* ScCuZrSe4 (Imma), Hf substituting for Sc, 1 in 4: GGA-PBEsol substitution energy 0.70 eV
* Zr2PdAl(110) surface (#123), d_slab = 4.2 Å: HSE06 hybrid DFT density of states within about 0.2 eV of the Fermi level 0.907 states/eV per atom
* elpasolite K2NaCrF6(110) surface, d_slab = 5.8 Å: r²SCAN+rVV10 (remark: doubtful: it includes the strain energy of another functional's geometry) surface energy 0.59 J/m²
* BaSrRhGe(11-20) surface (#160), d_slab = 8.6 Å: HSE06 hybrid DFT density of states within about 0.2 eV of the Fermi level 0.502 states/eV per atom
* thallous fluoride(010) surface (#59), d_slab = 17.8 Å: GGA-PBEsol surface energy 0.18 J/m²
* In5AlP4Sb2 (#1), germanium-for-phosphorus substitution (site 2 of 4), 1/8 substitution: r²SCAN+SOC substitution energy 1.34 eV
* Ag5Cu4 (#164): SevenNet-0 (machine-learned potential) elastic constant C44 21.98 GPa, Poisson's ratio (Hill average) 0.386, longitudinal speed of sound in a polycrystal 3.833 km/s, transverse speed of sound in a polycrystal 1.654 km/s, elastic Debye temperature 222.8 K
* IrAl6Si2 (P31m), Ru substituting for Ir, 1 in 6: HSE06 hybrid DFT substitution energy 0.70 eV